Computed values

crystal, space group, functional, energy of formation [eV/atom]
RaSrCu3AmO7, Pmm2, r2SCAN+U, -1.97
barium yttrium osmium oxide Ba3Y2OsO9, "P-3m1, no. 164", r2SCAN, -2.90
strontium nickel platinum oxide Sr2NiPtO6, "Cm, no. 8", r2SCAN+U, -1.80
zinc iron fluoride ZnFeF5, "P21/c, no. 14", r2SCAN+U, -2.57
intermetallic TiTa3Nb2, "Cmmm, no. 65", r2SCAN, 0.04
K3CmV2O8, P21/m, r2SCAN, -2.75
(H3O)VF6, P-1, r2SCAN+rVV10, -2.26
Tl3Se2F, C2/c, r2SCAN+rVV10, -0.84
calcium vanadium nitride Ca2VN3, "C2/c, no. 15", r2SCAN, -1.41
intermetallic Ba2Zn15In2, "R-3m, no. 166", r2SCAN, -0.16
La2Al, Pnma, r2SCAN, -0.31
yttrium gold carbide Y3AuC, "Pnma, no. 62", r2SCAN, -0.64
Ca4RuSn, C2/c, r2SCAN, -0.29
C14H32N6, "P-1, no. 2", r2SCAN+rVV10, -0.11
LaCo2GeN, "Cmcm, no. 63", r2SCAN, -0.63
zinc aluminum fluoride ZnAlF5, "C2/c, no. 15", r2SCAN, -3.28
yttrium uranium oxide YUO4, "R-3m, no. 166", r2SCAN+U, -3.79
intermetallic YScZn2Sn2, "P63/mmc, no. 194", r2SCAN, -0.61
La4GaSbN, "Cmcm, no. 63", r2SCAN+rVV10, -1.07
potassium neptunium fluoride K5Np2F12, "C2/m, no. 12", r2SCAN, -3.51
yttrium hafnium oxide Y2HfO5, "P21/c, no. 14", r2SCAN, -3.78
intermetallic Y3MgRh3Zn2, "Amm2, no. 38", r2SCAN, -0.71
Ba4InGa3, Pmm2, r2SCAN, -0.46
intermetallic Sr2Zn3Ga, "Fmmm, no. 69", r2SCAN, -0.33
lithium scandium aluminum sulfide Li3Sc2AlS6, "C2/m, no. 12", r2SCAN, -1.80
TlCdMoF7, Cmcm, r2SCAN+U, -2.56
intermetallic LaY2MgAu4, "R-3m, no. 166", r2SCAN, -0.83
RbAu4Ga4, I4/m, r2SCAN, -0.34
titanium molybdenum nickel phosphide TiMo2NiP4, "P-3m1, no. 164", r2SCAN, -0.80
Co3Ni, I4/mmm, r2SCAN, 0.00
C8H12CuN2O8S2, P21/c, r2SCAN+rVV10, -0.59
LuRhAl, Pnma, r2SCAN, -0.98